Simulation summary

Calculations on IrRbS<sub>2</sub> [R-3m] with HSE06 hybrid DFT yield a ρ of 6.779 g/cm³, a mean distance to the closest neighbouring atom of 2.613 Å, an a-axis lattice constant of 3.714 Å, a c-axis lattice parameter of 21.03 Å and an average Rb-site bond length (6 nearest neighbors) of 3.224 Å.
With DFT (PBEsol), we obtain for CoSiSn [P2<sub>1</sub>/m] a ρ of 7.354 g/cm³, a mean distance to the closest neighbouring atom of 2.415 Å, an a-axis lattice constant of 4.535 Å, a unit-cell parameter b of 4.016 Å, a c-axis lattice parameter of 5.305 Å and a β angle of the conventional unit cell of 105.9 °.
With HSE06 hybrid DFT, we obtain for Na<sub>3</sub>O<sub>4</sub>P [I-42m] a ρ of 2.497 g/cm³, a mean distance to the closest neighbouring atom of 1.830 Å, an a-axis lattice constant of 4.912 Å, a c-axis lattice parameter of 9.037 Å and an average Na-site bond length (4 nearest neighbors) of 2.301 Å.
With r2SCAN meta-GGA, we obtain for Nb2MnVPt4 [Cmmm] a ρ of 14.55 g/cm³, a mean distance to the closest neighbouring atom of 2.757 Å, an a-axis lattice constant of 5.536 Å, a unit-cell parameter b of 7.994 Å, a c-axis lattice parameter of 5.528 Å and an average Nb-site bond length (12 nearest neighbors) of 2.786 Å.
Calculations on As<sub>2</sub>In<sub>5</sub>N<sub>3</sub> [R3m] with DFT (PBEsol) yield a ρ of 6.402 g/cm³, a mean distance to the closest neighbouring atom of 2.281 Å, an a-axis lattice constant of 3.779 Å, a c-axis lattice parameter of 48.20 Å and a mean distance between the In site and its first-shell neighbors of 2.311 Å.
Calculations on Sn3Te5Se [R3] with rVV10 yield a ρ of 6.237 g/cm³, a mean distance to the closest neighbouring atom of 3.000 Å, an a-axis lattice constant of 7.605 Å, a c-axis lattice parameter of 17.11 Å, a mean separation ⟨d⟩ between selenium and its 3 closest neighbors of 2.878 Å and a mean separation ⟨d⟩ between tellurium and its 3 closest neighbors of 3.119 Å.
Calculations on NaLiSc2Se4 [I-4] with r2SCAN meta-GGA yield a ρ of 3.164 g/cm³, a mean distance to the closest neighbouring atom of 2.610 Å, an a-axis lattice constant of 6.285 Å, a c-axis lattice parameter of 11.58 Å and an average Sc-site bond length (4 nearest neighbors) of 2.566 Å.
With HSE06 hybrid DFT, we obtain for Be<sub>3</sub>HgS<sub>3</sub>Se [R3m] a ρ of 4.777 g/cm³, a mean distance to the closest neighbouring atom of 2.143 Å, an a-axis lattice constant of 3.638 Å, a c-axis lattice parameter of 36.64 Å and an average Be-site bond length (4 nearest neighbors) of 2.177 Å.
Calculations on PbSc2S4 [R-3m] with r2SCAN+rVV10 yield a ρ of 4.449 g/cm³, a mean distance to the closest neighbouring atom of 2.629 Å, an a-axis lattice constant of 3.825 Å, a c-axis lattice parameter of 37.59 Å and an average Sc-site bond length (6 nearest neighbors) of 2.625 Å. In the lab, PbSc2S4 (orthorhombic) shows a density of 4.711 g/cm³ (X-ray density).
With r2SCAN meta-GGA, we obtain for Li3Ti3Ir3Sn2Si [Imm2] a ρ of 9.470 g/cm³, a mean distance to the closest neighbouring atom of 2.590 Å, an a-axis lattice constant of 4.349 Å, a unit-cell parameter b of 13.10 Å, a c-axis lattice parameter of 6.198 Å and a mean separation ⟨d⟩ between tin and its 8 closest neighbors of 2.725 Å.
Calculations on SnGe2SiTe8 [P-4] with DFT (PBEsol) yield a ρ of 5.439 g/cm³, a mean distance to the closest neighbouring atom of 2.581 Å, an a-axis lattice constant of 6.059 Å, a c-axis lattice parameter of 10.92 Å and an average Te-site bond length (2 nearest neighbors) of 2.627 Å.
With HSE06 hybrid DFT, we obtain for AsCdCs<sub>2</sub>MgP [I2<sub>1</sub>2<sub>1</sub>2<sub>1</sub>] a ρ of 4.543 g/cm³, a mean distance to the closest neighbouring atom of 3.001 Å, an a-axis lattice constant of 6.478 Å, a unit-cell parameter b of 6.482 Å, a c-axis lattice parameter of 17.70 Å and a mean separation ⟨d⟩ between phosphorus and its 4 closest neighbors of 2.690 Å.
With r2SCAN meta-GGA, we obtain for Ca<sub>2</sub>CuGa [Fm-3m] a ρ of 3.813 g/cm³, a mean distance to the closest neighbouring atom of 3.114 Å, an a-axis lattice constant of 7.191 Å and an average Cu-site bond length (8 nearest neighbors) of 3.114 Å.
Calculations on Br<sub>2</sub>CsF<sub>4</sub>GeRb [I-4m2] with HSE06 hybrid DFT yield a ρ of 3.482 g/cm³, a mean distance to the closest neighbouring atom of 2.215 Å, an a-axis lattice constant of 7.355 Å, a c-axis lattice parameter of 9.290 Å, a mean separation ⟨d⟩ between rubidium and its 4 closest neighbors of 2.955 Å and a mean separation ⟨d⟩ between cesium and its 4 closest neighbors of 3.016 Å.
Calculations on Ge<sub>2</sub>MgO<sub>7</sub>Zn<sub>4</sub> [R3m] with r2SCAN meta-GGA yield a ρ of 4.967 g/cm³, a mean distance to the closest neighbouring atom of 1.987 Å, an a-axis lattice constant of 3.239 Å, a c-axis lattice parameter of 59.95 Å and an average Ge-site bond length (4 nearest neighbors) of 2.226 Å.
With HSE06 hybrid DFT, we obtain for GaInN<sub>5</sub>Sc<sub>3</sub> [Imm2] a ρ of 5.776 g/cm³, a mean distance to the closest neighbouring atom of 2.198 Å, an a-axis lattice constant of 3.156 Å, a unit-cell parameter b of 4.510 Å, a c-axis lattice parameter of 15.73 Å and a mean separation ⟨d⟩ between scandium and its 6 closest neighbors of 2.234 Å.